First-principles data

diffusion of the interstitial C along the coincidence interface of tetragonal MoSi2(110) with N-terminated TiN(111), domain-matched at 4:9 surface unit cells, 0.1° twist, TiN carrying strains of 0.9% and 0.6% / RPBE (remark: the same calculation in r2SCAN missed its lab check; an idealized interface; some host atoms leave their sites in the lowest form) / segregation energy of the defect from the MoSi2 lattice interior (negative = trapped at the boundary) -3.20 eV
diffusion of the Si vacancy along the coincidence interface of tetragonal MoSi2(110) with Ti(0001), matched at 4:9 surface cells, rotated by 0.1°, Ti strained by 2.8% and 2.5% / DFT-r2SCAN (remark: this method missed its lab check; an idealized interface) / segregation energy of the defect from the MoSi2 lattice interior (negative = trapped at the boundary) -1.27 eV
diffusion of the Si self-interstitial along the coincidence interface of tetragonal MoSi2(110) with two sheets of graphene, 4:13 interface supercell, layers twisted by 13.9°, graphene lattice strained 2.1% and 1.8% / RPBE+D4 (remark: the same calculation in r2SCAN missed its lab check; an idealized interface; its electronic state is unsure; its dispersion energy is unsure) / segregation energy of the defect from the MoSi2 lattice interior (negative = trapped at the boundary) -4.01 eV
diffusion of the pair of substitutional S and a vacancy on Si sites along the coincidence interface of tetragonal MoSi2(110) with bcc Ta(110), 3:7 surface unit cells, twist angle 24.7°, in-plane strain in Ta of 1.4% and -3.1% / DFT-PBEsol (remark: the same calculation in r2SCAN missed its lab check; an idealized interface) / segregation energy of the defect from the MoSi2 lattice interior (negative = trapped at the boundary) -1.29 eV